Computed values

## CsSCN (space group Cm, No. 8)
DFT (r2SCAN) results
theoretical band gap: 4.7 eV

## Na₃Fe₂N₄ (space group Pnma, No. 62)
DFT (r2SCAN) results
density: 3.31 g/cm³
energy above competing phases: 31 meV/atom
cohesive energy: 3.68 eV/atom
states at Fermi level: 0.15 per eV per atom

## Rb₂AgFeCl₆ (space group R3̄m, No. 166)
r2SCAN+rVV10 results
theoretical least direct gap: 0.56 eV

## Be₃O(CN₂)₂ (space group P3̄m1, No. 164)
DFT (r2SCAN) results
formation energy: -0.7 eV/atom

## RhNbO₄ (space group I4₁md, No. 109)
DFT (PBE) results
formation energy: -1.8 eV/atom

## RbCoO₂ (space group Pca2₁, No. 29)
r2SCAN+U results
volume: 17 Å³/atom

## BaMgI₄ (space group I4₁/a, No. 88)
r2SCAN+rVV10 results
magnetic moment: 0.0 μB/atom

## BaCaMo₂O₈ (space group P3̄m1, No. 164)
hybrid DFT (HSE06) results
magnetic moment: 0.0 μB/atom